Simulation summary

Calculations on the (100) surface of ZrNbGa (space group P4/nmm) (5.7 Å film) with r²SCAN+D3(BJ)-ATM yield a work function of 3.63 eV. Calculations on the (110) surface of Hf2NiC (space group Cmcm) (6.5 Å film) with r2SCAN meta-GGA yield a work function of 3.26 eV. Calculations on the Cu4Au4Ge (001) surface (space group I4/mmm, tetragonal) (7.5 Å film) with GGA-PBEsol yield a work function of 4.93 eV. With GAM, we obtain for the (010) face of ZrGe (zirconium monogermanide) (space group Cmcm, orthorhombic) (20.1 Å film) a work function of 3.28 eV. With rev-vdW-DF2, we obtain for the Mo8WNb2 (001) surface (space group C2/m, monoclinic) (13.6 Å film) a work function of 3.45 eV. With GGA-PBEsol, we obtain for the Ga3Re (100) surface (space group P4_2/mnm, tetragonal) (12.9 Å film) a work function of 4.38 eV. Calculations on the (001) surface of TiIn (space group Pmma) (10.2 Å film) with r2SCAN meta-GGA yield a work function of 4.77 eV. With r2SCAN meta-GGA, we obtain for a sheet of ordered Hf0.5Ti0.5VSe4 (space group C2/m, monoclinic) (2 layers) a work function of 5.72 eV. With r2SCAN meta-GGA, we obtain for the BiSnAg (110) surface (space group I4mm, tetragonal) (11.9 Å film) a work function of 4.13 eV. Calculations on the NiIr2O6 (001) surface (space group P4_2/mnm, tetragonal) (18.5 Å film) with GGA-PBEsol yield a work function of 5.87 eV. Calculations on the AgAuPd (100) surface (space group C2, monoclinic) (9.2 Å film) with optB88-vdW yield a work function of 5.23 eV. With r2SCAN meta-GGA, we obtain for the Ni8Sb (100) surface (space group I4/mmm, tetragonal) (11.3 Å film) (remark: doubtful) a work function of 4.35 eV.